Calculated properties

SrAl9ZrO15(BO3) (space group P63, no. 173) / DFT-HSE06 / computed band gap: 6.96 eV
tetragonal thallium monoselenide / r2SCAN+rVV10 / computed band gap: 0.15 eV [experiment: band gap 0.74 eV (298 K)]
LiCu2AsS4 (space group I-42m, no. 121) / DFT-HSE06 / computed band gap: 1.95 eV
GeV3O9 (space group P4/ncc, no. 130) / r2SCANh / computed band gap: 2.13 eV